Calculated properties

HSE06 (relaxed in HSE06) run on one F atom replacing one O atom in a-InGaZnO4, O site, d(O–Ga) = 1.83, 1.85 Å and d(O–Zn) = 1.96 Å in the pristine structure, EF = E_CBM, chemical potentials from ½F2 and ½O2 (remark: a learned potential made the glass; not checked against measurements; one site in one model; includes a lasting rearrangement of the glass) finished: formation energy (charge +1) = -0.22 eV
HSE06 run on InAl3P4 [P-43m], interstitial Ar (Ar_i), alloy with ordered site occupancies (remark: the carriers may be the host's own; a lower state may be missing; the host's gap may be too narrow; this method missed its lab check) finished: transition level above valence band (+2/0) = 0.74 eV, transition level below conduction band (+2/0) = 1.66 eV
rev-vdW-DF2 + harmonic transition-state theory run on inward diffusion of S at the Si-terminated MnP-type RhSi(011) surface, lattice parameters b < a < c, 1.3 S atoms per nm², most stable surface site → most stable site 0–2.15 Å deep (remark: not checked against measurements; rough, as the saddle is mainly a motion of other atoms; the saddle leads to a state with a displaced host atom) finished: log10 of the rate constant in s⁻¹ (200 °C) = -28.6, log10 of the rate constant in s⁻¹ (300 °C) = -21.5, log10 of the rate constant in s⁻¹ (400 °C) = -16.4
r2SCAN run on AlN (space group P63mc) doped with 3.0×10²¹ cm⁻³ Te (6.25% of the N sublattice), periodically repeated neutral dopants, lattice constants fixed at the undoped r2SCAN values, no SOC (remark: not checked against measurements; the structure may be peculiar to so small a cell) finished: computed mean energy of the third-lowest majority-spin impurity band in the gap (above the valence band edge) = 2.19 eV, computed bottom of the third-lowest majority-spin impurity band in the gap (above the valence band edge) = 1.68 eV, computed top of the third-lowest majority-spin impurity band in the gap (above the valence band edge) = 2.43 eV, filling of the third-lowest majority-spin impurity band in the gap = 100 %, share on Te of the third-lowest majority-spin impurity band in the gap = 2.0 %, share on Te's neighbors of the third-lowest majority-spin impurity band in the gap = 37 %
optB88-vdW on rev-vdW-DF2 geometries run on adsorbate-free AlN(10-10), ordered monolayer of the phosphonic acid C6H6F9O3P (R-PO(OH)2 → RPO3H* + H*, R = 1H,1H,2H,2H-perfluorohexyl, H* on a surface anion), areal density 2.59 nm⁻², 2-molecule supercell (remark: not checked against measurements; protons moved, so the layer isn't quite the equation's product) finished: reaction energy per molecule (from the uncoated surface and the gas, negative if favourable) = -7.27 eV
rev-vdW-DF2 run on the reaction HfBr2* → HfBr* + Br* on Hf/N-terminated HfN(100) finished: Hf-Br distance in the transition state (breaking bond) = 4.15 Å, magnitude of the transition state's imaginary frequency (rigid slab) = 26 cm-1, net Bader charge on the adsorbate in the transition state = -0.62 e, zero-point correction to the forward barrier = -0.01 eV
r2SCAN+rVV10 run on α-cristobalite SiO2(101) with 4.9 single silanols per nm², band of the bend of OH bonded to Si (mixed with the Si-O stretch of OH bonded to Hf and Si; motion of the slab's own bonds; one mode per cell) at the reacting site after the step O-Hf(OMe)3* + H2S → O-Hf(OMe)2(SH)* + MeOH (earlier: Hf(OMe)4 monomer binds at O-H and loses OMe as MeOH), 1.6 nm² cell (remark: the product may have lower forms; less sure, as it couples to atoms that were held) finished: share of the named motion in the band = 43 %
DD-r2SCAN run on rhombohedral LaAlO3 [R-3c], Ca–vacancy defect pair (Ca_La–V_O), lowest-energy configuration for each charge state (remark: rough, as the host's stress is far from linear; not checked against measurements) finished: relaxation volume (charge +1, Fermi level at the valence band top) = -2.8 Å³, relaxation volume (charge +1, Fermi level at the conduction band bottom) = -4.1 Å³, slope of the formation energy with tensile biaxial strain in the (001) plane (charge +1, Fermi level at the valence band top) = 57 meV/%, slope of the formation energy with tensile strain under uniaxial stress along [100] (charge +1, Fermi level at the valence band top, minimum over orientations) = -17 meV/%, slope of the formation energy with tensile strain under uniaxial stress along [100] (charge +1, Fermi level at the valence band top, maximum over orientations) = 28 meV/%
RPBE//r2SCAN+rVV10 run on Ge(110) whose top-layer Ge atoms each carry one F, etch step Cl2(g) → Cl (on its neighbour Ge) + Cl (on the site's own Ge), with the surface's Ge-Ge (the named bond) parted (the first reaction of Cl2 near the Ge-Ge chain bond of (*Ge)(*GeF)GeF2; once the site has reacted with 1 F2), lateral cell area of 1.36 nm² (remark: r2SCAN+rVV10 missed its lab check on barriers; another bond may react more easily) finished: activation barrier (from the adsorbed state) = 0.53 eV, transition-state energy (relative to the separated reactants) = 0.65 eV, reverse barrier = 1.60 eV, overall barrier (largest rise from any state to a later one) = 0.65 eV
PBEsol ΔSCF on r2SCAN+rVV10 geometries run on β-Si3N4(0001) (6.0 NH2/nm², 6.0 NH/nm²), N atom (in a molecule with no bond to the surface; bonded to C and W; one of 2 alike) of intact adsorbed W(NtBu)2(NMe2)2, adsorbed at an areal density of 0.67/nm² (remark: its lab check passed, but had no case like this) finished: core-level N 1s binding energy (from the vacuum level of the adsorbate-free surface, calibrated to one measured line) = 401.51 eV, core-level N 1s binding-energy shift (relative to the substrate's own line) = 0.96 eV
HSE06 run on anatase TiO2 [I41/amd], Y on Ti's site, charge 0, spin 1/2, about C2v symmetry, nucleus: O with 3 Ti at 1.91 to 2.00 Å, 2.67 Å from the atom with the most spin, mean of 4 alike (remark: a lower, rearranged state exists; the sign means little, as η is near 1) finished: quadrupole coupling eQVzz/h of ¹⁷O = 1.18 MHz, field-gradient asymmetry η = 1
HSE06 run on 4H-SiC [P63mc], interstitial Rh (Rh_i), 4H polytype, charge +1, spin 1, about C3v symmetry, nucleus: C with 4 Si at 1.87 to 1.99 Å and 1 Rh at 2.32 Å, 2.32 Å from the atom with the most spin, mean of 3 alike (remark: the ground state is unsure) finished: isotropic ¹³C hyperfine coupling a = 28.4 MHz, axial ¹³C hyperfine coupling b (A∥ = a + 2b) = 4.70 MHz, net spin on the atom (in its Voronoi cell) = 0.089 electrons, net s spin on the atom (in its PAW sphere) = 0.009 electrons, net p spin on the atom (in its PAW sphere) = 0.041 electrons
r2SCAN run on amorphous InGaO_x (In/Ga = 2/1), O atom (bonded to 3 In and 1 Ga; 3.18 Å from the defect) at an O vacancy (charge +2; the missing O was bonded to 4 In; nearest metals In at 2.2 Å, In at 2.4 Å, In at 2.6 Å, In at 2.7 Å and In at 3.5 Å) (remark: not checked against measurements; a learned potential made the glass; without the cell's charged background, about 0.2 eV higher per unit of positive charge; with the core hole its sign may differ) finished: initial-state O 1s binding-energy shift (relative to its element's mean in the defect-free film) = -0.10 eV, initial-state O 1s binding-energy shift (relative to the same atom without the defect) = 0.18 eV
BEEF-vdW on rescaled rev-vdW-DF2 geometries run on single Pd-for-Nb substitution 0.7 Å under the terminating Si plane of NbSi2(10-12) (remark: the same calculation in rev-vdW-DF2 missed its lab check on pure metals) finished: substitution energy (Pd taken from solid Pd, Nb returned to solid Nb) = 0.33 eV, segregation energy (from the like site 4.1 Å deep, negative if this site is favored) = -1.51 eV
PBE0-D3(BJ) on r2SCAN+rVV10 geometries run on amorphous Na2Si2O5 network, one He atom, at one cell's bottleneck, in a ring of 1 Na, 5 Si and 6 O atoms, centred 1.51 Å from the nearest atom of the undisturbed glass, closest contact He to Na 2.01 Å (remark: not checked against measurements; a learned potential made the glass; the top is approximate, as no saddle converged) finished: barrier to permeation (highest point of the easiest path through the glass, relative to the free gas) = 0.65 eV, barrier to diffusion (highest point of the easiest path through the glass, relative to the lowest site) = 0.63 eV
PBEsol on r2SCAN geometries run on NiSi2 [Fm-3m], Rh diffusion by exchange with a vacancy, replacing silicon, with a silicon-site vacancy as its partner (remark: the same calculation in r2SCAN missed its lab check; a lower, disordered structure isn't counted; may not be converged with the cell's size; an upper bound) finished: activation energy of diffusion at a fixed vacancy concentration = 1.90 eV